DFT results

Within r2SCAN+rVV10, one H2 molecule on free-standing pristine monolayer 1H-WS2 (at the transition state for passing through) (remark: the gas bonds to the opening on its way, and may stay there; the molecule splits and forms again on the way) is found to have a centre-of-mass height above the mid-plane of the sheet of 2.06 angstrom, a tilt angle θ between the molecular axis and the 2D sheet's normal of 62 °, a QTAIM charge of the molecule of 0.02 e, a shortest contact distance d_min from H in the molecule to S in the sheet of 1.36 angstrom, a shortest contact distance d_min from H in the molecule to W in the sheet of 1.97 angstrom and a H-H bond length in the molecule of 2.945 angstrom.

Within r2SCAN+rVV10, the system of one H₂S molecule and an unsupported graphene layer with a naphthalene-like C10 unit cut out and each of the 8 rim atoms functionalized with one H (at the top of the permeation barrier) (remark: a lower path may be missing) is found to have a centre-of-mass height above the mid-plane of the sheet of 0.10 angstrom, a lateral COM distance from the defect centre of 0.06 angstrom, an acute angle between the line from the molecule's S to the mean of its H and the sheet's normal of 59 degrees, a QTAIM charge of the molecule of 0.04 e, a shortest H···H contact distance, guest molecule to sheet of 2.11 angstrom and a shortest contact distance d_min from S in the molecule to H in the sheet of 2.55 angstrom.